DFT results

| compound | space group | system | functional | remark | result |
|---|---|---|---|---|---|
| reaction SiCH3* → CH3* + Si* on Ni/Si-terminated NiSi(010) (axes b < a < c) | - | - | harmonic transition-state theory on RPBE//rev-vdW-DF2 | - | log10 of the forward rate constant in s⁻¹ at 200 °C 0.6; log10 of the forward rate constant in s⁻¹ at 300 °C 2.6; log10 of the forward rate constant in s⁻¹ at 400 °C 4.0; log10 of the reverse rate constant in s⁻¹ at 300 °C, per site at unit coverages 4.8 |
| H$_{3}$O⁺-assisted hydrolysis of Ge(OH)$_{3}$–OGe(OH)$_{3}$ (a cluster mimicking GeO$_{2}$) at the Ge–O bond in water | - | 1 extra explicit H2O, etchant concentration 1 mol/L, stepwise via adduct | ωB97M-V/SMD//B3LYP-D4 | this method missed its lab check; with so few waters the barrier may be far off | activation free energy at 25 °C (largest rise from the reactants or any earlier minimum) 50.5 kJ/mol; log10(k$_{Eyring}$/s⁻¹) per bond at 25 °C with 1 mol/L etchant 3.9; log_10 of the second-order transition-state theory rate constant per bond in M⁻¹ s⁻¹ (25 °C, dilute limit) 3.9 |
| tetragonal SrTiO3 | I4/mcm | Hg on Ti's site, charge -1, spin 1/2, about C1 symmetry, nucleus: Hg with 6 O at 2.09 to 2.26 Å, part of the defect and with the most spin | HSE06 | this charge is never the stable one; some of the distortion may be the host's own; the isotropic part lacks core polarization | ¹⁹⁹Hg isotropic hyperfine parameter a -1711 MHz; anisotropic ¹⁹⁹Hg hyperfine constant b (A∥ = a + 2b) -164 MHz |
| InAs (F-43m) with Zr on 3.12% of the In sites (5.6×10²⁰ cm⁻³) | - | periodic array of neutral dopants, at the undoped r2SCAN+rVV10 lattice, site symmetry 222, no spin-orbit coupling | TASK on r²SCAN geometries | not checked against measurements; another form is close in energy, and other methods may prefer it; dopant states pin the Fermi level, so the carrier count is an estimate | impurity scattering potential for electrons (rms matrix element times cell volume) at q = 0.90 Å⁻¹ and 1.27 eV from the conduction band edge 130 eV Å³ |
| reaction Mo((CH3)3CN)2Cl2* → Mo((CH3)3CN)Cl2* + (CH3)3CN* on Mo(110) precovered with 5.7 CH3 per nm² | - | 1.75 nm² of surface per periodic cell | rev-vdW-DF2 | the barrier may be too high, as the path starts above the reactants' lowest state | TS Mo···N distance (bond cleavage) 2.78 angstrom; ν‡ (magnitude of the imaginary frequency, fixed slab) 76 1/cm; Q$_{ads}$^TS (Bader, net) -2.17 e; zero-point energy contribution to the forward activation barrier -0.01 eV |
| the aqueous oxidation of the Ge-Si bond of Ge(SiH3)3-SiH3 (a cluster model of SiGe) by ClO⁻ | - | 3 further explicit waters, etchant at 1 mol/L, multistep oxidation | LC-ωPBE-D3(BJ)/SMD//B3LYP-D4 | this method missed its lab check; only the oxidant's O transfer was searched, and its Cl transfer may be much faster; ωB97M-V's barriers for Ge and SiGe are far above those from measured etch rates | activation free energy at 25 °C (largest rise from the reactants or any earlier minimum) 70.2 kJ/mol; log10(k$_{Eyring}$/s⁻¹) per bond at 25 °C with 1 mol/L etchant 0.5 |
| bare WC(0001), ending in W | - | ordered monolayer of the carboxylic acid C19H38O2 (R-COOH → RCOO* + ½ H2, R = octadecyl), areal density 4.55 nm⁻², 1-molecule supercell | BEEF-vdW on rev-vdW-DF2 geometries | not checked against measurements | work function of the unfunctionalized surface 5.09 eV |
| Ti | P6$_{3}$/mmc | solute Sc atoms | r²SCAN | this method missed its lab check on differences between solutes; this route is in doubt | activation energy for vacancy-mediated diffusion at equilibrium, referenced to the most stable site 2.72 eV |
| clean Nb(110) single-crystal surface | - | ordered monolayer of the carboxylic acid C9H18O2 (R-COOH → RCOO* + ½ H2, R = octyl), areal density 4.34 nm⁻², 1-molecule supercell | optB88-vdW on rev-vdW-DF2 geometries | not checked against measurements; noisy by about 0.05 eV | work function of the unfunctionalized surface 4.71 eV |
| arsenic vacancy near the interface between Al$_{2}$O$_{3}$ and Ga-terminated GaAs(001) | - | 7.6 Å into the GaAs from interface 1, the upper cation-terminated (001) face of GaAs against Al$_{2}$O$_{3}$, site bonded to 4 Ga | HSE06 | one site in one model | net spin magnetic moment in charge state 0 1 μ_B; R$_{min}$(Ga-Ga) across the vacancy (charge 0) 2.89 angstrom; largest atomic Hirshfeld spin population, on Ga, charge state 0 0.32 μ_B |
| polar orthorhombic HfO$_{2}$ (space group 29) with a cation-site Ce fraction of 12.5% | - | ε$_{xx}$ = ε$_{yy}$ = 0% referred to the polar phase's (001) plane, this phase's own lowest-energy orientation, one SQS realization, Hf$_{28}$Ce$_{4}$O$_{64}$ | PBEsol | not checked against measurements | energy relative to the polar orthorhombic Pca2_1 film 0.0 meV per formula unit |
| one Zn atom on free-standing monolayer 1H-MoTe2 with O in place of one Te of the upper face | - | - | RPBE on r²SCAN+rVV10 geometries | the same calculation in r2SCAN+rVV10 missed its lab check | E$_{ads}$ at the most favorable site, referenced to the isolated atom, positive for binding -0.14 eV; penetration transition-state energy vs. free atom 2.78 eV; ΔE at the most stable site, relative to an adatom on the defect-free sheet 0.01 eV; energy change from an adatom on the pristine sheet to the transition state for crossing the sheet 2.65 eV |